* hydroxyl-covered α-Al$_2$O$_3$(0001) bearing 5.1 bridging and 5.1 terminal OH per nm², Cl atom (bonded to Hf; one of 2 alike) of intact adsorbed HfCl4, at a coverage of 0.73/nm²: HSE06 ΔSCF on r²SCAN+rVV10 geometries (remark: not checked against measurements; a bond of the surface opens) core-level Cl 2p3/2 binding-energy shift (relative to Cl bonded to Hf in gaseous HfCl4) -1.54 eV
* I adatom on the Si-terminated (011) facet of IrSi, with lattice parameters b < a < c and 4.4 PF$_3$ per nm² preadsorbed, slab cell with a surface area of 1.57 nm²: rev-vdW-DF2 (remark: this method missed its lab check on clean surfaces) adsorption energy (negative if bound) -2.14 eV, change in adsorption energy from the clean surface (positive if weaker) 0.41 eV
* wurtzite-type ZnO containing Ga at 12.5% of cation sites and charge-balancing cation vacancies at 6.25% of cation sites, fully relaxed, single Zn$_{39}$Ga$_6$O$_{48}$ SQS, single domain: r²SCAN+rVV10 (remark: not checked against measurements) elastic constant C11 182 GPa, elastic constant C12 111 GPa, elastic constant C13 93 GPa, elastic constant C33 175 GPa, elastic constant C44 36 GPa
* gaseous IrClBr3, name: tribromochloroiridium: binary-encounter-Bethe (BEB) theory on G0W0 levels//ωB97X-D3(BJ) (remark: not checked against measurements; a ground state's spin is unsure) total electron-impact ionization cross section at 70 eV 22.2 Å², total electron-impact ionization cross section at 100 eV 21.0 Å², total electron-impact ionization cross section at 200 eV 16.1 Å², total electron-impact ionization cross section at 500 eV 9.17 Å², total electron-impact ionization cross section at 1000 eV 5.49 Å²
* Ga7AlAs8 (F-43m), Re on Al's site, an ordered alloy: r²SCAN with HSE06 band edges (remark: such peaks were too low in GaN) emission peak if radiative (electron capture at charge +1) 1.08 eV
* hexagonal La2O3 (P-3m1), Mn on La's site, charge 0, spin 2, about C1 symmetry, nucleus: La with 7 O at 2.35 to 2.73 Å, 3.38 Å from the atom with the most spin, mean of 2 alike: r²SCAN on HSE06 geometries (remark: hardly checked against measurements for such a metal; the isotropic part lacks core polarization) isotropic ¹³⁹La hyperfine coupling a 4.29 MHz, axial ¹³⁹La hyperfine coupling b (A∥ = a + 2b) 0.54 MHz
* amorphous SiO$_2$ with 4.1 OH/nm², band of the antisymmetric N-C stretch of CH3 bonded to N (the higher in wavenumber of 2 such; one mode per cell) at the reacting site after the step O-H* + SiMe2(NMe2)2 → O-SiMe(NMe2)2* + CH4, 1.5 nm² per periodic cell: rev-vdW-DF2 (remark: one small patch, and a learned potential made the glass; the product may have lower forms) mean length of the stretching bonds 1.457 Å
* 4-layer stack of MoSi2N4 in AbBcBbA BcCaCcB CaAbAaC AbBcBbA stacking, stacking notation starts at the bottom, capitals mark anions: rev-vdW-DF2 (remark: not checked against measurements; this method probably binds layers somewhat too strongly) interlayer binding energy (per interface) 22.92 meV/Å²
* gas-phase oxidative addition Ru(CH3)Cp(CO) + CH4 → RuH(CH3)2Cp(CO): ωB97X-D3(BJ) (remark: a species has a lower, rearranged form; the path may end in a higher isomer of the product) reaction entropy at 298 K and 1 bar -158.4 J/(mol K), zero-point contribution to the reaction enthalpy 9.6 kJ/mol
* AlH$_2$(CH$_3$)* dissociation to AlH(CH$_3$)* + H* on the RuAl(110) surface exposing both Al and Ru: r²SCAN+rVV10//rev-vdW-DF2 (remark: the same calculation in rev-vdW-DF2 missed its lab check; a bond is so stretched that an adsorbate may be little more than its pieces; the slab's lower magnetic state isn't used) activation barrier from the adsorbed reactant 0.03 eV
* adsorbate-free Ta(110) surface, ordered monolayer of the amine C18H39N (R-NH2 → RNH2*, R = octadecyl), 5.21 molecules/nm², 2 per cell: BEEF-vdW on rev-vdW-DF2 geometries (remark: not checked against measurements) reaction energy per molecule (from the uncoated surface and the gas, negative if favourable) -1.84 eV, work function of the uncoated surface 5.01 eV
* the aqueous cleavage of the Al-N bond of AlF2(H2O)-NHAl(OH)2(H2O) (a cluster model of AlN) by HF2⁻, 3 further explicit waters, etchant at 1 mol/L, a path on which the metal first binds the new group: LC-ωPBE-D3(BJ)/SMD//B3LYP-D4 (remark: this method missed its lab check; includes the metal's uptake of water; the metal may hold too few waters; forms with a further bridge, which can be much lower, were left out) Gibbs energy of the reactant complex relative to the separated reactants (25 °C) -7.6 kJ/mol, Gibbs energy of the first transition state relative to the separated reactants (Al-F forms, 25 °C) 10.1 kJ/mol, Gibbs energy of the first intermediate relative to the separated reactants (with the bond whole and a new group other than water on the metal, 25 °C) -29.3 kJ/mol, Gibbs energy of the second transition state relative to the separated reactants (Al-F forms, 25 °C) -6.6 kJ/mol, Gibbs energy of the second intermediate relative to the separated reactants (with the bond whole and a new group other than water on the metal, 25 °C) -43.4 kJ/mol, Gibbs energy of the third transition state relative to the separated reactants (Al-N breaks, 25 °C) -5.7 kJ/mol
* clean RuO$_2$(110) with adsorbed SiH$_2$Cl$_2$, coverage 0.85 per nm², reacted: split into SiHCl (on O and Ru), H (on O) and Cl (on Ru), 1 Si-H and 1 Si-Cl bonds opened: vdW-DF2 (remark: the same calculation in r2SCAN+rVV10 missed its lab check; other products may be lower) reactive adsorption energy from the gas (negative if exothermic) -3.16 eV
* an O vacancy near the interface of orthorhombic Hf0.5Zr0.5O2(100) on amorphous Al2O3, 2.3 Å into the amorphous Al2O3 from interface 1, total charge 0, reaction: the O vacancy + H2 → 2 H on its cations: HSE06 + transition-state theory with a kT/h prefactor (remark: one path at one site in one model; not checked against measurements) log10 of the zero-point-corrected forward rate per second (at 125 °C) 2.4, log10 of the zero-point-corrected forward rate per second (at 400 °C) 6.9, log10 of the zero-point-corrected reverse rate per second (at 125 °C) -12.6, log10 of the zero-point-corrected reverse rate per second (at 400 °C) -1.9
* clean p(2×2)-reconstructed Ge(100) surface with asymmetric (buckled) dimers after uptake of 12.5 I atoms/nm², reaction I(g) → I(surface), 1.28 nm² slab cell: HSE06//r²SCAN+rVV10 (remark: r2SCAN+rVV10 missed its lab check on metals; a lower structure may exist; a rebuilt layer, which a real surface needn't reach) mean reaction energy (from zero up to this coverage) -1.77 eV
* hydrogen-terminated 4H-SiC(0001) with one Si-H bond per top-layer Si atom, etch step (*C)3Si• + Br2(g) → (*C)3SiBr + Br(g) (the dangling bond taking Br from Br2), A$_{cell}$ = 0.98 nm²: r²SCAN+rVV10 (remark: on the hexagonally stacked one of this polytype's two terraces) change in the cell's outward dipole (after the step, with any gaseous product gone, from the surface before the step) -0.08 e Å